DFT results

Calculations on LaIn3 (space group Pm-3m) (ion: H, by: interstitial) with the learned potential PET-MAD (on structures that it relaxed and DFT didn't) yield a migration barrier for interstitial H, by a learned potential of 0.33 eV and a migration barrier for interstitial H in all three directions, by a learned potential of 0.33 eV.